DFT results

Hf2SSe3 in Pmn21, no. 31, two-dimensional (2D) nanosheet, 3 monolayers
functional: optB88-vdW
remark: doubtful
E_vac − E_VBM: 5.7 eV